Computed values

compound, space group, system, method, remark, result
K3TlZn2Si2Te8, P222, -, hybrid DFT (HSE06), -, net magnetic moment 0.0 μB per atom
YSbO4, C2/c, (14-1) surface plane, DFT (r2SCAN), -, surface energy 0.9 J/m²
LiAg2AsTeS3, Pmn21, -, hybrid DFT (HSE06), -, calculated least direct gap 1.40 eV
PbHfO3, R3c, -, G0W0@r2SCAN (with r2SCAN's spin-orbit coupling added), -, calculated least direct gap by G0W0 with spin-orbit coupling 4.23 eV; calculated excess of the least direct gap over the band gap by G0W0 with spin-orbit coupling 0.00 eV
R-phase BiFeO3, -, -, "HSE06, on the structure from r2SCAN+U", -, electronic permittivity 6.34
SmYbHf2Si8C3N11, P1, -, DFT (r2SCAN), 4f levels left out, calculated band gap 0.4 eV
half-Heusler LiInSi, -, -, r2SCAN+rVV10, -, formation energy -0.2 eV per atom
Li10Au3Zn4GaAl2As10, C222, (101) surface, DFT (r2SCAN), -, surface energy 0.5 J/m²
Mg3ScO4, Pm-3m, -, DFT (r2SCAN), -, calculated band gap 0.0 eV
KCdP3, P212121, (102) surface, DFT (r2SCAN), -, surface energy 0.4 J/m²
BeAlAsPo, R3m, temperature: 300, r2SCAN+rVV10, -, lattice thermal conductivity along c at 300 K by the Boltzmann equation in r2SCAN 35.28 W/(m K)
AlTiNbO6, P42nm, -, DFT (r2SCAN), -, volume 10 Å³ per atom